Simulation summary

Ba3ScZr2O9 (space group P-3m1, #164), neutral vacancy on the oxygen sublattice (next to 1 Sc and 1 Zr), 30-atom cell, μi = μi(pure element) / DFT (LDA) (remark: doubtful: it includes the strain energy of another functional's geometry) / formation energy 1.1 eV
CoAl2TeO8 (space group Cmmm), neutral Co-on-Al antisite, 24-atom cell, from the pure elements / r2SCAN+rVV10 / formation energy 5.1 eV
Ti3InN2 (space group P63/mmc, #194), neutral vacancy on the titanium sublattice (6-fold site), 48-atom cell, μi = μi(pure element) / OFR2 (remark: doubtful: it includes the strain energy of another functional's geometry) / formation energy 3.2 eV
GaAl6P3As4 (space group P-1), neutral As vacancy (next to 4 Al and 2 Ga), 28-atom cell, from the pure elements / PET-MAD-S 1.6 (machine-learned potential) / formation energy 0.3 eV
TiCu6Al6 (space group C2/m), neutral Cu vacancy (site 1 of 2), 26-atom cell, from the pure elements / DFT-HSE06 (remark: doubtful: it includes the strain energy of another functional's geometry) / formation energy 1.2 eV
RbMgIrCl6 (space group P312, #149), neutral vacancy on the chlorine sublattice, 27-atom cell, μi = μi(pure element) / SevenNet-0 (machine-learned potential) / formation energy 1.8 eV
In7GaAs5Sb3 (space group R3m, #160), neutral arsenic-on-indium antisite (site 5 of 7), 48-atom cell, μi = μi(pure element) / DFT (LDA) (remark: doubtful: it includes the strain energy of another functional's geometry) / formation energy 1.7 eV
Y2CSe (space group P63/mmc), neutral Y vacancy, 32-atom cell, from the pure elements / DFT-PBEsol / formation energy 6.8 eV
Pt9ZnSn2 (space group P4/mmm, #123), neutral tin-on-platinum antisite (site 4 of 4), 24-atom cell, μi = μi(pure element) / PET-MAD-S 1.6 (machine-learned potential) / formation energy 0.0 eV
InGaAl2P4 (space group Pmm2, #25), neutral native aluminum interstitial, 64-atom cell, μi = μi(pure element) / MACE-MPA-0 (machine-learned potential) / formation energy 1.9 eV
Ni2AgCuAl6 (space group P3m1, #156), neutral aluminum-on-nickel antisite (site 1 of 2), 40-atom cell, μi = μi(pure element) / DFT-PBEsol (remark: doubtful) / formation energy 2.6 eV
Pd5Te (space group Cmmm, #65), neutral oxygen interstitial defect, supercell of 36 atoms, under palladium-rich conditions / SevenNet-l3i5 (machine-learned potential) / formation energy 0.3 eV